- Na2MnCl4 in Pbam, (010) surface, 6.0 Å film: DFT (PBE) mean distance to the nearest neighbour 2.559 Å, distance between the film's outermost nuclei 4.406 Å, shortest distance between two atoms 2.458 Å
- Mg3ZnO4 in R-3m, (11-20) surface, 4.5 Å film: DFT (PBEsol) mean distance to the nearest neighbour 2.036 Å, distance between the film's outermost nuclei 2.937 Å, shortest distance between two atoms 1.982 Å